Task: estimate the r²SCAN result for Co at the Σ3(111)[1-10] symmetric tilt CTB of fcc Ir (solute in place of Ir, solute density per area 3.12 nm⁻²).
Answer: shortest Co-Ir distance 2.69 Å, Bader charge of the Co solute 0.59 e, expansion normal to the boundary, relative to the clean one -0.05 Å and magnetic moment of the Co solute 2.03 μB